Q: What does rev-vdW-DF2//r2SCAN+rVV10 give for the reaction MoO2Cl2 → MoO2Cl* + Cl* at a full inhibitor layer of methanethiol (bound by MeSH → CH3S* + ½ H2; 7.8 per nm²), less one molecule per cell, on bare Mo(110) surface (1.54 nm² cell) (remark: not checked against measurements; a product has no bond to the surface, and might desorb; its electronic state is in doubt)?
A: The final-state energy with products adsorbed, relative to reactants at infinite separation is -0.43 eV.

Task: estimate the rev-vdW-DF2//r2SCAN+rVV10 result for the reaction O-H* + RuCp2 → O-Ru(C5H5)* + CpH (RuCp2 = bis(cyclopentadienyl)ruthenium) at a full inhibitor layer of acetic acid (bound by AcOH + OH* → C2H3O2* + H2O; 3.4 per nm²) on amorphous SiO2 with 4.1 OH per nm² (1.45 nm² cell) (remark: not checked against measurements; one patch of a glass that a learned potential made; the slab has a lower form).
Answer: final-state energy with products adsorbed, relative to reactants at infinite separation 1.90 eV

Task: estimate the r2SCAN+rVV10 result for the reaction [C6H6N]* + AlMe3 → Me* + [C6H6N]AlMe2* (AlMe3 = trimethylaluminium) at a full inhibitor layer of aniline (bound by aniline → C6H6N* + ½ H2; 1.9 per nm²) on bare Ru(0001) surface (1.57 nm² cell) (remark: not checked against measurements).
Answer: final-state energy with products adsorbed, relative to reactants at infinite separation -1.34 eV